## crystal of GaAs strained to +0.3% and doped with 1×10¹³ germanium atoms per cubic centimeter
VASP (PBEsol) results
binding energy: 24.5 meV
rms radius: 4.04 nm
freeze-out temperature: 32.9 K

## crystal of InP strained to +0.6% and doped with 4×10¹³ cadmium atoms per cubic centimeter
VASP (PBEsol) results
binding energy: 36.1 meV
rms radius: 2.81 nm

## GaP doped with magnesium to a concentration of 1.2×10¹⁵ cm⁻³ at a strain of +0.52%
VASP (PBEsol) results
binding energy: 43.5 meV
rms radius: 2.58 nm

## crystal of GaP strained to +0.6% and doped with 1×10¹³ zinc atoms per cubic centimeter
VASP (r2SCAN) results
binding energy: 52.6 meV
rms radius: 2.16 nm
freeze-out temperature: 58.6 K

## Si with 3.5×10¹³ cm⁻³ Ga at +0.42% strain
VASP (r2SCAN) results
binding energy: 41.7 meV
rms radius: 2.58 nm
freeze-out temperature: 54.6 K

## Si with 1×10¹³ cm⁻³ Al at +0.5% strain
VASP (r2SCAN) results
binding energy: 38.7 meV
rms radius: 2.73 nm

## InP:Mg ([Mg] = 1.8×10¹⁴ cm⁻³, ε = −0.165%)
effective-mass theory with HSE06 parameters and dopant level results
binding energy: 35.4 meV
rms radius: 2.98 nm

## InP:C ([C] = 2×10¹⁴ cm⁻³, ε = +0.6%)
VASP (r2SCAN) results
binding energy: 37.1 meV
rms radius: 2.70 nm
freeze-out temperature: 58.9 K

## B-doped Si (N_B = 1 × 10¹⁷ cm⁻³, strain ε = +0.4%)
VASP (PBEsol) results
binding energy: 35.0 meV
rms radius: 3.01 nm
freeze-out temperature: 146 K

## InP doped with zinc to a concentration of 1.1×10¹⁵ cm⁻³ at a strain of +0.6%
VASP (r2SCAN) results
binding energy: 38.0 meV
rms radius: 2.64 nm